First-principles data

compound; space group; system; functional; remark; result
BaS4O13; C2/c, no. 15; electron transport; HSE06 with spin–orbit coupling; -; "absolute Seebeck coefficient S(T = 600 K) at doping level N = 1e+18 cm⁻³ -551 μV/K; absolute Seebeck coefficient S(T = 600 K) at doping level N = 1e+19 cm⁻³ -354 μV/K; absolute Seebeck coefficient S(T = 600 K) at doping level N = 1e+20 cm⁻³ -169 μV/K; absolute Seebeck coefficient S(T = 600 K) at doping level N = 1e+21 cm⁻³ -36 μV/K"
Sr3Te4O11; P-1, no. 2; electron transport; HSE06 with spin–orbit coupling; -; "absolute Seebeck coefficient S(T = 600 K) at doping level N = 1e+18 cm⁻³ -667 μV/K; absolute Seebeck coefficient S(T = 600 K) at doping level N = 1e+19 cm⁻³ -469 μV/K; absolute Seebeck coefficient S(T = 600 K) at doping level N = 1e+20 cm⁻³ -270 μV/K; absolute Seebeck coefficient S(T = 600 K) at doping level N = 1e+21 cm⁻³ -67 μV/K"
TiS (titanium monosulphide); P-6m2, no. 187; holes in the valence band; r2SCAN with spin–orbit coupling; The undoped crystal's own electrons and holes change the coefficient by 10 μV/K or more up to 10²⁰ per cm³ at 300 K, up to 10²¹ at 600 K and up to 10²¹ at 900 K, and the second set's often at heavier doping and lower temperature too. Those values hang on the overlap, and on giving electrons and holes the same relaxation time. r2SCAN can close a real gap. HSE06 gives these bands no gap; "absolute Seebeck coefficient S(T = 600 K) at doping level N = 1e+18 cm⁻³ 28 μV/K; absolute Seebeck coefficient S(T = 600 K) at doping level N = 1e+19 cm⁻³ 28 μV/K; absolute Seebeck coefficient S(T = 600 K) at doping level N = 1e+20 cm⁻³ 32 μV/K; absolute Seebeck coefficient S(T = 600 K) at doping level N = 1e+21 cm⁻³ 54 μV/K"
CaMgGe2O6; C2/c; holes; r2SCAN with spin–orbit coupling; -; "absolute Seebeck coefficient S(T = 600 K) at doping level N = 1e+18 cm⁻³ 763 μV/K; absolute Seebeck coefficient S(T = 600 K) at doping level N = 1e+19 cm⁻³ 565 μV/K; absolute Seebeck coefficient S(T = 600 K) at doping level N = 1e+20 cm⁻³ 367 μV/K; absolute Seebeck coefficient S(T = 600 K) at doping level N = 1e+21 cm⁻³ 176 μV/K"
LaGaO3 (lanthanum gallium oxide); Imma, no. 74; electron transport; r2SCAN with spin–orbit coupling; -; "absolute Seebeck coefficient S(T = 600 K) at doping level N = 1e+18 cm⁻³ -478 μV/K; absolute Seebeck coefficient S(T = 600 K) at doping level N = 1e+19 cm⁻³ -283 μV/K; absolute Seebeck coefficient S(T = 600 K) at doping level N = 1e+20 cm⁻³ -113 μV/K"
TaP (tantalum monophosphide); I41md, no. 109; electron transport; r2SCAN with spin–orbit coupling; The undoped crystal's own electrons and holes change the coefficient by 10 μV/K or more up to 10²⁰ per cm³ at 300 K, up to 10²⁰ at 600 K and up to 10²¹ at 900 K, and the second set's often at heavier doping and lower temperature too. Those values hang on the overlap, and on giving electrons and holes the same relaxation time. r2SCAN can close a real gap. HSE06 gives these bands no gap; "absolute Seebeck coefficient S(T = 600 K) at doping level N = 1e+18 cm⁻³ -20 μV/K; absolute Seebeck coefficient S(T = 600 K) at doping level N = 1e+19 cm⁻³ -25 μV/K; absolute Seebeck coefficient S(T = 600 K) at doping level N = 1e+20 cm⁻³ -65 μV/K; absolute Seebeck coefficient S(T = 600 K) at doping level N = 1e+21 cm⁻³ -96 μV/K"
Al2Si2O5(OH)4; P1; holes; HSE06 with spin–orbit coupling; The holes are so heavy that they may hop rather than move in bands, which the calculation assumes; "absolute Seebeck coefficient S(T = 600 K) at doping level N = 1e+18 cm⁻³ 817 μV/K; absolute Seebeck coefficient S(T = 600 K) at doping level N = 1e+19 cm⁻³ 618 μV/K; absolute Seebeck coefficient S(T = 600 K) at doping level N = 1e+20 cm⁻³ 420 μV/K; absolute Seebeck coefficient S(T = 600 K) at doping level N = 1e+21 cm⁻³ 220 μV/K"
ordered Cd0.75Zn0.25Te; I-42m, no. 121; holes in the valence band; r2SCAN with spin–orbit coupling; -; "absolute Seebeck coefficient S(T = 600 K) at doping level N = 1e+18 cm⁻³ 563 μV/K; absolute Seebeck coefficient S(T = 600 K) at doping level N = 1e+19 cm⁻³ 366 μV/K; absolute Seebeck coefficient S(T = 600 K) at doping level N = 1e+20 cm⁻³ 181 μV/K; absolute Seebeck coefficient S(T = 600 K) at doping level N = 1e+21 cm⁻³ 63 μV/K"